Simulation summary

An O atom (neighbours In at 2.17 Å (which has 5 O), In at 2.19 Å (5 O), In at 2.26 Å (4 O), In at 2.32 Å (5 O); 2.41 Å from the defect) at an O vacancy (charge 0; the missing O was bonded to 3 In; nearest metals In at 1.6 Å, In at 1.8 Å, In at 2.3 Å, Ga at 3.6 Å and In at 3.8 Å) in amorphous In-Ga mixed oxide with a molar In-to-Ga ratio of 3:1 (1 eV broadening, energies calibrated against the measured ZnO peak) was studied in r2SCAN with half a core hole (remark: such values missed their lab check; a learned potential made the glass), where its oxygen K-edge photoabsorption onset (defined by σ reaching 0.25 Mb) equals 530.94 eV, its centre of gravity of the oxygen K-edge X-ray absorption spectrum over 528–548 eV equals 537.79 eV, its location of the 1st of 5 maxima in the O K-edge absorption cross-section equals 532.9 eV, its energy of the 2nd of 5 maxima in the oxygen K-edge X-ray absorption spectrum equals 535.1 eV, its O K-edge absorption peak energy (3rd of 5 peaks) equals 538.6 eV and its energy of the 4th of 5 peaks in the oxygen K-edge X-ray absorption spectrum equals 543.2 eV.